Relaxed structures from a DFT study of the fcc Al(111) / B20 CoSi(001) junction

They can include metastable forms and reference structures, such as a clean host or a free molecule. Learned potentials proposed many of the starting structures, and made any amorphous part.

The stack (Al74Co50Si50), relaxed in r2SCAN under constraints:
174
Lattice="9.9919 0 0 0.1958 9.9881 0 0 0 35" pbc="T T F"
Al 8.431 0.428 6.5
Al 1.116 1.094 6.5
Al 3.794 1.76 6.5
Al 6.471 2.426 6.5
Al 9.149 3.092 6.5
Al 1.835 3.758 6.5
Al 4.512 4.424 6.5
Al 7.19 5.09 6.5
Al 9.867 5.755 6.5
Al 2.553 6.421 6.5
Al 5.23 7.087 6.5
Al 7.908 7.753 6.5
Al 0.594 8.419 6.5
Al 3.271 9.085 6.5
Al 5.949 9.751 6.5
Al 4.211 0.21 8.841
Al 6.888 0.875 8.841
Al 9.566 1.541 8.841
Al 2.251 2.207 8.841
Al 4.929 2.873 8.841
Al 7.606 3.539 8.841
Al 0.292 4.205 8.841
Al 2.97 4.871 8.841
Al 5.647 5.537 8.841
Al 8.325 6.202 8.841
Al 1.01 6.868 8.841
Al 3.688 7.534 8.841
Al 6.366 8.2 8.841
Al 9.043 8.866 8.841
Al 1.729 9.532 8.841
Al 2.683 0.665 11.123
Al 5.366 1.319 11.205
Al 8.018 1.994 11.161
Al 0.704 2.671 11.153
Al 3.396 3.327 11.17
Al 6.071 3.985 11.184
Al 8.742 4.674 11.173
Al 1.427 5.334 11.17
Al 4.115 6.007 11.16
Al 6.8 6.655 11.215
Al 9.473 7.334 11.181
Al 2.159 7.981 11.2
Al 4.85 8.659 11.179
Al 7.497 9.317 11.179
Al 10.177 9.973 11.167
Al 1.127 1.081 13.408
Al 8.444 0.457 13.499
Al 3.824 1.731 13.481
Al 9.138 3.114 13.477
Al 1.848 3.811 13.475
Al 4.503 4.492 13.481
Al 5.298 7.128 13.545
Al 3.311 9.095 13.478
Al 6.519 2.434 13.59
Al 7.209 5.101 13.573
Al 9.88 5.794 13.584
Al 2.541 6.425 13.604
Al 7.922 7.828 13.586
Al 0.646 8.432 13.595
Al 5.983 9.78 13.8
Al 2.201 2.219 15.591
Al 4.793 2.981 15.646
Al 9.564 1.558 15.725
Al 3.747 7.573 15.708
Al 0.19 4.159 15.763
Al 8.343 6.267 15.808
Al 5.727 5.6 15.87
Al 9.169 8.977 15.895
Al 1.94 9.601 15.877
Al 4.476 0.329 16.241
Al 2.976 4.907 16.184
Al 1.004 6.804 16.247
Al 6.514 8.322 16.238
Al 7.365 3.2 16.303
Co 9.061 0.527 17.813
Co 5.238 2.442 17.849
Co 1.205 4.68 17.848
Co 7.118 6.529 17.822
Co 3.247 8.631 17.788
Si 6.759 0.724 17.864
Si 2.818 2.789 17.902
Si 8.789 4.765 17.897
Si 4.759 6.767 17.942
Si 0.828 8.772 18.007
Si 0.207 2.538 18.521
Si 6.186 4.489 18.6
Si 8.247 8.493 18.591
Si 4.113 0.518 18.727
Co 1.689 0.771 18.735
Co 7.751 2.751 18.71
Co 3.766 4.754 18.725
Si 2.282 6.555 18.655
Co 9.796 6.76 18.702
Co 5.849 8.726 18.705
Si 9.891 0.186 20.038
Co 7.571 0.334 19.988
Si 5.972 2.132 20.048
Co 3.617 2.356 20.002
Si 1.976 4.158 20.032
Co 9.636 4.336 19.973
Si 7.997 6.144 20.019
Co 5.66 6.323 19.999
Co 1.738 8.346 20.024
Si 4.062 8.161 20.052
Si 2.531 0.43 20.844
Si 8.596 2.416 20.827
Si 4.624 4.406 20.84
Si 0.655 6.408 20.822
Si 6.701 8.398 20.827
Co 4.975 0.177 20.896
Co 1.017 2.206 20.881
Co 7.053 4.181 20.881
Co 3.092 6.189 20.896
Co 9.121 8.18 20.874
Co 1.216 4.602 22.147
Co 7.255 6.59 22.147
Co 9.137 0.602 22.155
Si 6.799 0.786 22.189
Co 5.185 2.597 22.151
Si 2.833 2.791 22.193
Si 8.866 4.785 22.185
Si 4.91 6.781 22.197
Co 3.299 8.6 22.16
Si 0.945 8.782 22.196
Si 4.162 0.525 23.007
Co 1.729 0.762 23.045
Si 0.203 2.525 23
Co 7.767 2.753 23.041
Si 6.239 4.517 23
Co 3.805 4.752 23.044
Si 2.274 6.517 23.004
Co 9.838 6.748 23.039
Si 8.313 8.512 22.997
Co 5.886 8.744 23.042
Si 9.895 0.155 24.349
Co 7.554 0.339 24.304
Si 5.937 2.153 24.349
Co 3.596 2.337 24.304
Si 1.98 4.151 24.349
Co 9.63 4.335 24.304
Si 8.014 6.148 24.349
Co 5.673 6.332 24.304
Si 4.056 8.146 24.349
Co 1.715 8.33 24.304
Co 4.973 0.189 25.214
Si 2.539 0.419 25.165
Co 1.015 2.187 25.214
Si 8.574 2.417 25.165
Co 7.05 4.184 25.214
Si 4.616 4.414 25.165
Co 3.092 6.182 25.214
Si 0.659 6.412 25.165
Co 9.126 8.179 25.214
Si 6.693 8.41 25.165
Co 9.134 0.606 26.465
Si 6.793 0.79 26.51
Co 5.176 2.603 26.465
Si 2.835 2.788 26.51
Co 1.219 4.601 26.465
Si 8.869 4.785 26.51
Co 7.253 6.599 26.465
Si 4.912 6.783 26.51
Co 3.295 8.596 26.465
Si 0.954 8.78 26.51
Si 4.156 0.526 27.326
Si 0.199 2.524 27.326
Si 6.233 4.521 27.326
Si 2.275 6.519 27.326
Si 8.31 8.517 27.326
Co 1.723 0.756 27.375
Co 7.757 2.754 27.375
Co 3.799 4.752 27.375
Co 9.834 6.749 27.375
Co 5.876 8.747 27.375

The stack (Al73Co50Si50), relaxed in r2SCAN under constraints:
173
Lattice="9.9919 0 0 0.1958 9.9881 0 0 0 35" pbc="T T F"
Al 8.431 0.428 6.5
Al 1.116 1.094 6.5
Al 3.794 1.76 6.5
Al 6.471 2.426 6.5
Al 9.149 3.092 6.5
Al 1.835 3.758 6.5
Al 4.512 4.424 6.5
Al 7.19 5.09 6.5
Al 9.867 5.755 6.5
Al 2.553 6.421 6.5
Al 5.23 7.087 6.5
Al 7.908 7.753 6.5
Al 0.594 8.419 6.5
Al 3.271 9.085 6.5
Al 5.949 9.751 6.5
Al 4.211 0.21 8.841
Al 6.888 0.875 8.841
Al 9.566 1.541 8.841
Al 2.251 2.207 8.841
Al 4.929 2.873 8.841
Al 7.606 3.539 8.841
Al 0.292 4.205 8.841
Al 2.97 4.871 8.841
Al 5.647 5.537 8.841
Al 8.325 6.202 8.841
Al 1.01 6.868 8.841
Al 3.688 7.534 8.841
Al 6.366 8.2 8.841
Al 9.043 8.866 8.841
Al 1.729 9.532 8.841
Al 9.987 0.008 11.147
Al 8.73 4.656 11.145
Al 7.514 9.303 11.145
Al 2.679 0.654 11.175
Al 5.345 1.329 11.196
Al 7.997 1.997 11.168
Al 0.705 2.656 11.212
Al 3.362 3.336 11.152
Al 6.05 3.973 11.21
Al 1.416 5.309 11.201
Al 4.102 5.979 11.189
Al 6.771 6.642 11.174
Al 9.463 7.317 11.171
Al 2.158 7.983 11.176
Al 4.817 8.648 11.173
Al 0.608 8.457 13.43
Al 8.445 0.463 13.477
Al 3.792 1.821 13.511
Al 9.122 3.096 13.503
Al 7.203 5.069 13.531
Al 9.825 5.757 13.518
Al 2.553 6.424 13.525
Al 5.219 7.108 13.521
Al 7.919 7.735 13.531
Al 6.032 9.708 13.457
Al 1.195 1.102 13.566
Al 4.468 4.432 13.571
Al 3.275 9.114 13.605
Al 6.445 2.406 13.729
Al 1.808 3.772 13.677
Al 4.672 0.451 15.635
Al 9.689 1.541 15.693
Al 5.668 5.514 15.716
Al 0.942 7.025 15.68
Al 9.055 9.021 15.699
Al 9.975 4.208 15.872
Al 3.634 7.632 15.897
Al 6.353 8.26 16.002
Al 2.62 4.947 16.1
Al 4.301 3.014 16.223
Al 8.283 6.373 16.158
Al 2.083 9.968 16.175
Al 7.068 2.614 16.337
Co 2.024 6.615 17.748
Si 6.227 0.371 17.767
Co 3.741 0.678 17.755
Si 2.15 2.4 17.769
Co 9.825 2.638 17.753
Co 5.908 4.441 17.784
Si 0.394 8.372 17.832
Co 7.975 8.502 17.759
Si 8.274 4.391 17.881
Si 4.399 6.29 17.886
Si 8.772 0.596 18.457
Si 0.888 4.648 18.525
Si 2.975 8.637 18.53
Co 1.21 0.394 18.612
Co 3.286 4.366 18.607
Co 9.336 6.393 18.648
Si 6.882 6.58 18.558
Co 5.389 8.358 18.596
Co 7.286 2.343 18.702
Si 4.836 2.59 18.663
Co 5.357 0.762 19.901
Co 1.387 2.806 19.906
Co 7.42 4.787 19.948
Co 3.496 6.796 19.921
Si 1.155 6.987 19.949
Co 9.515 8.798 19.905
Si 7.175 8.966 19.943
Si 2.993 1.005 19.959
Si 9.06 2.986 19.976
Si 5.084 4.949 19.983
Si 0.369 0.729 20.748
Si 2.456 4.727 20.747
Si 4.54 8.72 20.741
Co 7.94 0.927 20.814
Si 6.417 2.702 20.788
Co 3.981 2.955 20.824
Co 10.03 4.959 20.807
Si 8.491 6.722 20.753
Co 6.059 6.942 20.811
Co 2.108 8.953 20.801
Si 6.123 0.343 22.115
Co 3.778 0.538 22.067
Si 2.16 2.351 22.113
Co 9.816 2.539 22.08
Si 8.208 4.35 22.122
Co 5.854 4.527 22.087
Si 4.246 6.348 22.119
Co 1.903 6.537 22.072
Si 0.29 8.345 22.111
Co 7.936 8.528 22.07
Si 8.758 0.615 22.926
Si 4.793 2.612 22.936
Si 0.844 4.618 22.925
Si 6.876 6.611 22.926
Si 2.918 8.61 22.921
Co 1.195 0.387 22.965
Co 7.229 2.377 22.973
Co 3.268 4.384 22.968
Co 9.307 6.383 22.966
Co 5.348 8.375 22.967
Co 5.362 0.802 24.23
Co 1.404 2.8 24.23
Co 7.438 4.798 24.23
Co 3.481 6.795 24.23
Co 9.515 8.793 24.23
Si 3.02 0.986 24.275
Si 9.055 2.984 24.275
Si 5.097 4.982 24.275
Si 1.14 6.979 24.275
Si 7.174 8.977 24.275
Si 0.384 0.723 25.09
Co 7.942 0.953 25.139
Si 6.418 2.72 25.09
Co 3.985 2.95 25.139
Si 2.461 4.718 25.09
Co 10.019 4.948 25.139
Si 8.495 6.715 25.09
Co 6.062 6.946 25.139
Si 4.537 8.713 25.09
Co 2.104 8.943 25.139
Si 6.123 0.352 26.436
Co 3.782 0.536 26.391
Si 2.165 2.349 26.436
Co 9.816 2.534 26.391
Si 8.199 4.347 26.436
Co 5.858 4.531 26.391
Si 4.242 6.345 26.436
Co 1.901 6.529 26.391
Si 0.284 8.342 26.436
Co 7.935 8.526 26.391
Co 1.201 0.385 27.3
Si 8.759 0.616 27.251
Co 7.235 2.383 27.3
Si 4.801 2.613 27.251
Co 3.277 4.381 27.3
Si 0.844 4.611 27.251
Co 9.312 6.378 27.3
Si 6.878 6.609 27.251
Co 5.354 8.376 27.3
Si 2.921 8.606 27.251

The stack (Al73Co50Si50), relaxed in r2SCAN under constraints:
173
Lattice="9.9919 0 0 0.1958 9.9881 0 0 0 35" pbc="T T F"
Al 8.431 0.428 6.5
Al 1.116 1.094 6.5
Al 3.794 1.76 6.5
Al 6.471 2.426 6.5
Al 9.149 3.092 6.5
Al 1.835 3.758 6.5
Al 4.512 4.424 6.5
Al 7.19 5.09 6.5
Al 9.867 5.755 6.5
Al 2.553 6.421 6.5
Al 5.23 7.087 6.5
Al 7.908 7.753 6.5
Al 0.594 8.419 6.5
Al 3.271 9.085 6.5
Al 5.949 9.751 6.5
Al 4.211 0.21 8.841
Al 6.888 0.875 8.841
Al 9.566 1.541 8.841
Al 2.251 2.207 8.841
Al 4.929 2.873 8.841
Al 7.606 3.539 8.841
Al 0.292 4.205 8.841
Al 2.97 4.871 8.841
Al 5.647 5.537 8.841
Al 8.325 6.202 8.841
Al 1.01 6.868 8.841
Al 3.688 7.534 8.841
Al 6.366 8.2 8.841
Al 9.043 8.866 8.841
Al 1.729 9.532 8.841
Al 3.372 3.332 11.118
Al 9.991 0.007 11.162
Al 2.671 0.647 11.172
Al 5.366 1.325 11.174
Al 8.017 1.987 11.161
Al 0.72 2.66 11.201
Al 6.069 3.976 11.196
Al 8.726 4.656 11.167
Al 1.423 5.313 11.181
Al 4.104 5.991 11.171
Al 6.779 6.637 11.185
Al 9.455 7.33 11.158
Al 2.144 7.978 11.185
Al 4.827 8.662 11.159
Al 7.507 9.307 11.21
Al 3.8 1.779 13.432
Al 4.505 4.353 13.447
Al 8.444 0.474 13.541
Al 9.16 3.11 13.475
Al 9.855 5.774 13.471
Al 2.597 6.406 13.542
Al 5.204 7.13 13.514
Al 7.889 7.722 13.545
Al 0.6 8.438 13.53
Al 5.997 9.779 13.549
Al 1.157 1.091 13.557
Al 1.874 3.739 13.627
Al 7.195 5.075 13.625
Al 3.246 9.092 13.572
Al 6.503 2.431 13.686
Al 5.17 5.534 15.64
Al 4.17 0.379 15.669
Al 0.2 4.301 15.681
Al 0.942 6.838 15.717
Al 9.028 8.84 15.712
Al 9.754 1.681 15.851
Al 6.358 8.23 15.871
Al 3.64 7.655 16.043
Al 7.113 0.908 16.066
Al 2.856 3.341 16.204
Al 7.966 5.974 16.207
Al 1.672 9.51 16.157
Al 5.555 2.957 16.263
Co 3.849 1.458 17.714
Co 9.893 3.261 17.74
Si 3.547 5.541 17.735
Si 1.493 1.551 17.834
Si 7.614 3.516 17.788
Co 6.033 5.225 17.758
Co 1.977 7.41 17.752
Si 9.555 7.52 17.83
Co 7.906 9.282 17.754
Si 5.539 9.571 17.863
Si 0.981 5.309 18.433
Si 8.852 1.26 18.507
Si 6.968 7.258 18.529
Si 3.056 9.324 18.549
Co 6.449 1.53 18.581
Co 2.473 3.566 18.639
Co 8.544 5.513 18.619
Co 4.543 7.535 18.608
Co 0.603 9.516 18.616
Si 4.903 3.312 18.657
Co 2.327 1.129 19.915
Si 0.696 2.923 19.947
Co 8.364 3.094 19.902
Co 4.389 5.141 19.888
Si 2.765 6.922 19.931
Co 0.43 7.095 19.892
Si 8.789 8.91 19.937
Co 6.44 9.1 19.909
Si 4.656 0.955 19.956
Si 6.756 4.899 19.957
Si 7.287 1.175 20.729
Si 9.382 5.178 20.741
Si 5.4 7.175 20.735
Si 1.448 9.176 20.729
Co 9.708 0.95 20.787
Co 5.762 2.945 20.805
Si 3.32 3.203 20.757
Co 1.805 4.971 20.79
Co 7.834 6.944 20.792
Co 3.878 8.959 20.796
Co 3.886 1.379 22.064
Si 1.537 1.555 22.1
Co 9.925 3.364 22.06
Si 7.585 3.551 22.098
Co 5.965 5.365 22.053
Si 3.619 5.559 22.097
Co 2.003 7.366 22.051
Si 9.651 7.549 22.095
Co 8.037 9.357 22.056
Si 5.692 9.548 22.104
Si 8.9 1.287 22.906
Si 4.947 3.29 22.916
Si 0.988 5.289 22.907
Co 8.55 5.517 22.949
Si 7.02 7.282 22.906
Co 4.589 7.518 22.95
Si 3.061 9.282 22.908
Co 0.633 9.512 22.947
Co 6.473 1.521 22.951
Co 2.514 3.527 22.953
Co 2.303 1.106 24.211
Co 8.338 3.103 24.211
Co 4.38 5.101 24.211
Co 0.423 7.098 24.211
Co 6.457 9.096 24.211
Si 4.645 0.922 24.256
Si 0.687 2.919 24.256
Si 6.721 4.917 24.256
Si 2.764 6.914 24.256
Si 8.798 8.912 24.256
Co 9.714 0.955 25.121
Si 7.281 1.185 25.072
Co 5.757 2.953 25.121
Si 3.323 3.183 25.072
Co 1.799 4.95 25.121
Si 9.358 5.181 25.072
Co 7.834 6.948 25.121
Si 5.4 7.178 25.072
Co 3.876 8.946 25.121
Si 1.443 9.176 25.072
Co 3.884 1.372 26.372
Si 1.542 1.556 26.417
Co 9.918 3.37 26.372
Si 7.577 3.554 26.417
Co 5.96 5.367 26.372
Si 3.619 5.551 26.417
Co 2.003 7.365 26.372
Si 9.653 7.549 26.417
Co 8.037 9.362 26.372
Si 5.696 9.547 26.417
Si 8.898 1.292 27.233
Si 4.94 3.29 27.233
Si 0.983 5.287 27.233
Si 7.017 7.285 27.233
Si 3.059 9.283 27.233
Co 6.464 1.522 27.282
Co 2.507 3.52 27.282
Co 8.541 5.518 27.282
Co 4.583 7.515 27.282
Co 0.626 9.513 27.282

The stack (Al75Co50Si50), relaxed in r2SCAN under constraints:
175
Lattice="9.9919 0 0 0.1958 9.9881 0 0 0 35" pbc="T T F"
Al 8.431 0.428 6.5
Al 1.116 1.094 6.5
Al 3.794 1.76 6.5
Al 6.471 2.426 6.5
Al 9.149 3.092 6.5
Al 1.835 3.758 6.5
Al 4.512 4.424 6.5
Al 7.19 5.09 6.5
Al 9.867 5.755 6.5
Al 2.553 6.421 6.5
Al 5.23 7.087 6.5
Al 7.908 7.753 6.5
Al 0.594 8.419 6.5
Al 3.271 9.085 6.5
Al 5.949 9.751 6.5
Al 4.211 0.21 8.841
Al 6.888 0.875 8.841
Al 9.566 1.541 8.841
Al 2.251 2.207 8.841
Al 4.929 2.873 8.841
Al 7.606 3.539 8.841
Al 0.292 4.205 8.841
Al 2.97 4.871 8.841
Al 5.647 5.537 8.841
Al 8.325 6.202 8.841
Al 1.01 6.868 8.841
Al 3.688 7.534 8.841
Al 6.366 8.2 8.841
Al 9.043 8.866 8.841
Al 1.729 9.532 8.841
Al 0.703 2.672 11.149
Al 4.094 6.005 11.15
Al 2.682 0.676 11.166
Al 5.337 1.345 11.207
Al 8.019 1.994 11.17
Al 3.388 3.323 11.194
Al 6.058 3.994 11.165
Al 8.739 4.675 11.162
Al 1.423 5.322 11.191
Al 6.783 6.672 11.188
Al 9.464 7.343 11.161
Al 2.141 8.01 11.182
Al 4.836 8.659 11.179
Al 7.499 9.337 11.175
Al 0.196 9.985 11.201
Al 1.131 1.128 13.479
Al 6.492 2.446 13.536
Al 9.144 3.11 13.472
Al 1.844 3.756 13.547
Al 4.506 4.47 13.471
Al 7.169 5.136 13.48
Al 9.88 5.806 13.508
Al 2.526 6.491 13.491
Al 7.927 7.823 13.519
Al 3.319 9.106 13.505
Al 8.469 0.461 13.557
Al 5.251 7.133 13.575
Al 5.957 9.815 13.606
Al 3.77 1.77 13.687
Al 0.596 8.455 13.686
Al 0.226 4.239 15.734
Al 2.863 5.03 15.69
Al 8.259 6.294 15.721
Al 1.978 9.678 15.736
Al 9.717 1.569 15.848
Al 5.028 3.05 15.775
Al 7.625 3.674 15.809
Al 7.061 0.903 15.935
Al 3.707 7.621 15.896
Al 6.45 8.244 15.863
Al 5.598 5.642 15.956
Al 9.173 8.895 16.236
Al 4.418 0.386 16.332
Al 1.025 6.968 16.291
Al 2.376 2.414 16.438
Co 6.773 6.677 17.824
Co 8.594 0.696 17.86
Co 0.833 4.755 17.926
Co 2.727 8.666 17.853
Si 0.964 0.505 17.993
Co 4.552 2.536 17.983
Si 6.982 2.497 17.975
Si 9.146 6.449 18.039
Si 5.134 8.437 18.025
Si 3.171 4.422 18.076
Si 9.624 2.746 18.604
Si 5.663 4.694 18.624
Si 7.707 8.717 18.648
Co 5.989 0.476 18.768
Si 3.484 0.679 18.768
Co 8.089 4.472 18.768
Co 4.163 6.473 18.8
Si 1.756 6.743 18.766
Co 10.132 8.487 18.761
Co 2.024 2.475 18.862
Co 0.117 0.913 20.066
Si 7.79 1.091 20.085
Co 6.161 2.887 20.062
Co 2.244 4.896 20.102
Si 9.892 5.066 20.095
Co 8.25 6.901 20.056
Si 5.938 7.057 20.096
Co 4.276 8.872 20.085
Si 1.929 9.073 20.111
Si 3.831 3.062 20.161
Si 5.155 0.82 20.898
Si 1.168 2.824 20.936
Co 8.757 3.051 20.948
Si 7.237 4.818 20.885
Si 3.302 6.817 20.92
Si 9.299 8.826 20.89
Co 6.877 9.04 20.942
Co 2.707 1.038 20.988
Co 4.826 5.037 20.957
Co 0.848 7.055 20.953
Co 8.546 0.645 22.218
Co 4.605 2.63 22.24
Co 0.635 4.647 22.231
Co 6.681 6.634 22.221
Co 2.711 8.627 22.227
Si 0.892 0.453 22.269
Si 6.944 2.453 22.26
Si 2.994 4.451 22.277
Si 9.02 6.448 22.258
Si 5.067 8.443 22.267
Co 5.97 0.485 23.114
Si 3.54 0.719 23.084
Co 2.009 2.488 23.123
Si 9.565 2.722 23.074
Co 8.046 4.487 23.112
Si 5.625 4.718 23.075
Co 4.094 6.479 23.12
Si 1.655 6.716 23.075
Co 10.117 8.48 23.112
Si 7.692 8.712 23.067
Co 0.144 0.909 24.378
Si 7.795 1.094 24.423
Co 6.179 2.907 24.378
Si 3.838 3.091 24.423
Co 2.221 4.905 24.378
Si 9.872 5.089 24.423
Co 8.255 6.902 24.378
Si 5.914 7.086 24.423
Co 4.298 8.9 24.378
Si 1.957 9.084 24.423
Si 5.159 0.83 25.239
Si 1.201 2.827 25.239
Si 7.235 4.825 25.239
Si 3.278 6.823 25.239
Si 9.312 8.82 25.239
Co 2.725 1.06 25.288
Co 8.76 3.058 25.288
Co 4.802 5.055 25.288
Co 0.844 7.053 25.288
Co 6.879 9.05 25.288
Co 8.556 0.643 26.539
Co 4.599 2.641 26.539
Co 0.641 4.638 26.539
Co 6.675 6.636 26.539
Co 2.718 8.634 26.539
Si 0.905 0.459 26.584
Si 6.94 2.457 26.584
Si 2.982 4.454 26.584
Si 9.016 6.452 26.584
Si 5.059 8.449 26.584
Co 5.975 0.493 27.449
Si 3.542 0.723 27.4
Co 2.018 2.49 27.449
Si 9.576 2.72 27.4
Co 8.052 4.488 27.449
Si 5.619 4.718 27.4
Co 4.095 6.485 27.449
Si 1.661 6.716 27.4
Co 10.129 8.483 27.449
Si 7.695 8.713 27.4

The stack (Al72Co50Si50), relaxed in r2SCAN under constraints:
172
Lattice="9.9919 0 0 0.1958 9.9881 0 0 0 35" pbc="T T F"
Al 8.431 0.428 6.5
Al 1.116 1.094 6.5
Al 3.794 1.76 6.5
Al 6.471 2.426 6.5
Al 9.149 3.092 6.5
Al 1.835 3.758 6.5
Al 4.512 4.424 6.5
Al 7.19 5.09 6.5
Al 9.867 5.755 6.5
Al 2.553 6.421 6.5
Al 5.23 7.087 6.5
Al 7.908 7.753 6.5
Al 0.594 8.419 6.5
Al 3.271 9.085 6.5
Al 5.949 9.751 6.5
Al 4.211 0.21 8.841
Al 6.888 0.875 8.841
Al 9.566 1.541 8.841
Al 2.251 2.207 8.841
Al 4.929 2.873 8.841
Al 7.606 3.539 8.841
Al 0.292 4.205 8.841
Al 2.97 4.871 8.841
Al 5.647 5.537 8.841
Al 8.325 6.202 8.841
Al 1.01 6.868 8.841
Al 3.688 7.534 8.841
Al 6.366 8.2 8.841
Al 9.043 8.866 8.841
Al 1.729 9.532 8.841
Al 9.437 7.34 11.133
Al 2.66 0.643 11.18
Al 5.348 1.319 11.173
Al 8.04 1.987 11.183
Al 0.703 2.651 11.181
Al 3.392 3.307 11.16
Al 6.07 3.994 11.155
Al 8.744 4.637 11.159
Al 1.438 5.309 11.186
Al 4.087 5.987 11.162
Al 6.786 6.647 11.21
Al 2.131 7.961 11.215
Al 4.814 8.643 11.151
Al 7.491 9.298 11.193
Al 10.185 9.968 11.19
Al 6.497 2.436 13.442
Al 9.841 5.809 13.41
Al 8.438 0.432 13.494
Al 1.108 1.125 13.532
Al 3.802 1.738 13.527
Al 1.9 3.708 13.519
Al 4.53 4.463 13.485
Al 5.209 7.087 13.524
Al 3.282 9.061 13.542
Al 5.909 9.732 13.511
Al 9.163 3.135 13.625
Al 7.254 5.095 13.574
Al 0.547 8.423 13.589
Al 2.516 6.4 13.695
Al 7.916 7.771 13.687
Al 0.944 4.93 15.638
Al 6.841 0.897 15.691
Al 4.996 3.01 15.654
Al 5.755 5.545 15.733
Al 1.741 9.516 15.704
Al 9.468 1.634 15.855
Al 6.197 8.206 15.863
Al 2.189 2.4 16.029
Al 4.147 0.399 16.133
Al 8.173 4.185 16.117
Al 8.976 8.762 16.166
Al 2.855 6.876 16.299
Co 8.007 0.66 17.705
Co 3.928 2.594 17.714
Si 2.399 4.468 17.749
Co 9.942 4.683 17.743
Si 8.419 6.485 17.728
Co 6.061 6.703 17.741
Si 6.38 2.455 17.764
Si 4.474 8.443 17.84
Co 2.118 8.618 17.821
Si 0.383 0.402 17.87
Si 4.947 4.685 18.397
Si 2.871 0.692 18.543
Si 8.934 2.701 18.475
Si 0.958 6.683 18.456
Si 7.065 8.717 18.496
Co 5.331 0.487 18.598
Co 1.367 2.469 18.584
Co 7.388 4.463 18.551
Co 3.454 6.443 18.611
Co 9.466 8.445 18.604
Co 5.497 2.9 19.843
Co 1.53 4.884 19.849
Co 9.463 0.891 19.894
Si 7.13 1.079 19.901
Si 3.156 3.075 19.907
Si 9.17 5.079 19.91
Co 7.573 6.877 19.864
Si 5.242 7.057 19.926
Co 3.62 8.869 19.912
Si 1.268 9.037 19.96
Si 4.484 0.823 20.705
Si 0.517 2.823 20.702
Si 6.543 4.814 20.69
Si 2.584 6.798 20.712
Si 8.623 8.803 20.718
Co 2.047 1.047 20.779
Co 8.076 3.047 20.754
Co 4.118 5.026 20.758
Co 0.159 7.028 20.773
Co 6.205 9.038 20.765
Co 7.874 0.633 22.028
Co 3.922 2.628 22.023
Co 9.95 4.624 22.023
Co 5.997 6.618 22.033
Co 2.037 8.611 22.048
Si 0.231 0.446 22.079
Si 6.264 2.445 22.061
Si 2.303 4.438 22.064
Si 8.334 6.433 22.068
Si 4.389 8.429 22.078
Co 5.293 0.482 22.921
Si 2.864 0.712 22.883
Co 1.333 2.48 22.922
Si 8.891 2.707 22.874
Co 7.365 4.471 22.918
Si 4.936 4.702 22.875
Co 3.408 6.464 22.923
Si 0.975 6.697 22.884
Co 9.441 8.467 22.925
Si 7.012 8.701 22.88
Co 9.457 0.893 24.183
Si 7.115 1.078 24.228
Co 5.499 2.891 24.183
Si 3.158 3.075 24.228
Co 1.541 4.889 24.183
Si 9.192 5.073 24.228
Co 7.576 6.886 24.183
Si 5.235 7.07 24.228
Co 3.618 8.884 24.183
Si 1.277 9.068 24.228
Si 4.479 0.814 25.043
Si 0.521 2.811 25.043
Si 6.556 4.809 25.043
Si 2.598 6.807 25.043
Si 8.632 8.804 25.043
Co 2.046 1.044 25.092
Co 8.08 3.042 25.092
Co 4.122 5.039 25.092
Co 0.165 7.037 25.092
Co 6.199 9.034 25.092
Co 7.877 0.627 26.344
Co 3.919 2.625 26.344
Co 9.953 4.622 26.344
Co 5.996 6.62 26.344
Co 2.038 8.618 26.344
Si 0.226 0.443 26.389
Si 6.26 2.441 26.389
Si 2.302 4.438 26.389
Si 8.337 6.436 26.389
Si 4.379 8.433 26.389
Si 2.862 0.707 27.204
Si 8.896 2.704 27.204
Si 4.939 4.702 27.204
Si 0.981 6.7 27.204
Si 7.016 8.697 27.204
Co 5.296 0.477 27.253
Co 1.338 2.474 27.253
Co 7.372 4.472 27.253
Co 3.415 6.469 27.253
Co 9.449 8.467 27.253
